Within r²SCAN, an ordered alloy with Si substituting for 1 of 8 Ga atoms in GaAs (space group F-43m) (neutral Ga7SiAs8 cell of symmetry F-43m, in tension along [111], other stresses relaxed) is found to have a d_min(Ga–As) at peak stress (neighbor pairs of the unstrained lattice) of 2.45 Å, a maximum Ga–As bond length at peak stress (bonds as defined in the unstrained crystal) of 2.95 Å, a d_min(Si–As) at peak stress (neighbor pairs of the unstrained lattice) of 2.42 Å and a maximum Si–As bond length at peak stress (bonds as defined in the unstrained crystal) of 2.89 Å.